Simulation summary

At the DFT (r2SCAN) level, Sc2Mg3Al2 (Cmmm) shows a ρλ along the worst axis of 37.3 ×10⁻¹⁶ Ω m².
At the r2SCAN shifted to the HSE06 gap level, Ti3Sb2(PO4)6 (R3) shows a photon energy at which the direct absorption coefficient reaches 1 μm⁻¹ of 3.86 eV, a theoretical excess of the optical onset over the energy gap of 0.01 eV, a photon energy at which the direct absorption coefficient reaches 10 μm⁻¹ of 4.43 eV, a linear absorption coefficient (direct transitions, 589 nm) of 0.00 per μm and an ideal solar cell efficiency η (thickness L = 0.5 μm, direct absorption) of 0.1 %.
According to DFT (r2SCAN), CaPd4B (Pnma) has a minimum palladium–boron bond distance d_min of 2.06 angstrom and a minimum calcium–palladium bond distance d_min of 2.94 angstrom.
According to DFT (r2SCAN), TiCuKSe2S (P21/m, monoclinic) has a hull distance of 3 meV per atom, an atomization energy per atom of 4.12 eV atom⁻¹ and a volumetric mass density of 4.25 g cm⁻³.
At the DFT (r2SCAN) level, VMo5B4 (P4/m) shows a smallest boron–boron separation d_min of 1.90 angstrom, a minimum molybdenum–boron bond distance d_min of 2.34 angstrom and a minimum vanadium–boron bond distance d_min of 2.39 angstrom.
According to r2SCAN+rVV10, AgCeSrSe2S (Cmcm, orthorhombic) has a Se 4p-band center vs. VBM (occupied states) of -2.88 eV, a n(S 3p) per atom summed over filled states of 4.9 and a S 3p-band center vs. VBM (occupied states) of -3.71 eV.
At the DFT (r2SCAN) level, AgY4Se2S (P2/m, monoclinic) shows an elastic stiffness constant C46 of 20.3 GPa.
At the DFT (r2SCAN) level, Ti5Ga2As (Amm2) shows a bulk modulus B of 134 GPa.